Simulation summary

## CuOTi3(130) [Cmcm]
GGA-PBEsol results
surface energy: 1.9 J m⁻²

## N5ScTi4 [C2/m]
r²SCAN results
theoretical density: 5.19 g/cm3
ΔE vs. competing phases: 6 meV/atom
cohesion energy: 6.66 eV atom⁻¹
D(EF): 0.35 per eV per atom